Computed values

amorphous InGaZnO_x (In/Ga/Zn molar ratio 5/1/3), O atom (bonded to 3 In and 1 Zn; 2.96 Å from the defect) at interstitial H (charge -1; as a hydroxyl; nearest metals Zn at 2.4 Å, In at 2.5 Å, In at 2.6 Å, In at 2.9 Å and In at 3.1 Å) by LAK on r2SCAN geometries (remark: such values missed their lab check; a learned potential made the glass; it may ionize in a larger cell; metals trap two of the electrons, and in HSE06 such forms are almost never as stable as charge +1; includes a lasting rearrangement of the glass) → ¹⁷O QCC (C_Q) -1.48 MHz